DFT results

[PET-OMat-S (machine-learned potential)] ZrTiSe4 in No. 10, neutral vacancy on the Se sublattice (next to 2 Ti and 1 Zr), 24-atom supercell at +2.4% equibiaxial strain parallel to (100), pure elements as reservoirs (remark: doubtful: it includes the strain energy of another functional's geometry): E_f = 1.54 eV
[PBE+D3(BJ)] Al2SeS in No. 187, neutral vacancy on the S sublattice, +1.5% biaxial strain in the (0001) plane of the ordered structure, 32-atom supercell, referenced to the pure elements: E_f = 4.05 eV
[MACE-MPA-0+D3(BJ) (machine-learned potential)] zinc-blende GaAs in F-43m, neutral Ga vacancy, 32-atom cell, Ga-rich: E_f = 2.25 eV
[DFT-PBEsol] Si5C in No. 44, neutral native C interstitial, 30-atom supercell, Si-rich conditions: E_f = 1.31 eV
[DFT-PBEsol] HgZnSeTe in No. 160, neutral native Te interstitial, 28-atom simulation cell, with respect to the elemental phases: E_f = 1.90 eV
[PET-MAD-S 1.6 (machine-learned potential)] SrPd2AsP in No. 107, neutral As on the P site, 25-atom simulation cell, with respect to the elemental phases: E_f = 0.13 eV
[r2SCAN+rVV10] Ta2PdSe6 in No. 12, neutral Pd on the Ta site, 27-atom simulation cell, with respect to the elemental phases (remark: doubtful: it includes the strain energy of another functional's geometry): E_f = 3.44 eV
[DFT (r2SCAN)] SnSi5Ge6 in No. 25, neutral Sn on the Ge site (site 4 of 4), 24-atom simulation cell, with respect to the elemental phases (remark: doubtful: it includes the strain energy of another functional's geometry): E_f = 0.51 eV
[DFT-PBEsol] Ga3P2Sb in I-4m2, neutral Ga-on-P antisite, 30-atom cell, from the pure elements: E_f = 1.81 eV
[revTPSS] beta-silicon nitride, neutral vacancy on the Si sublattice, 28-atom supercell, Si-rich conditions (remark: doubtful: it includes the strain energy of another functional's geometry): E_f = 11.48 eV
[WC] sodium hydrogen sulfide (NaHS) in No. 11, neutral vacancy on the H sublattice, 36-atom simulation cell, with respect to the elemental phases (remark: doubtful: it includes the strain energy of another functional's geometry): E_f = 1.62 eV
[r2SCAN+D4] Cd3ZnSe2Te2 in No. 156, neutral Cd on the Se site (next to 1 Cd and 3 Zn), 32-atom simulation cell, with respect to the elemental phases (remark: doubtful: it includes the strain energy of another functional's geometry): E_f = 3.52 eV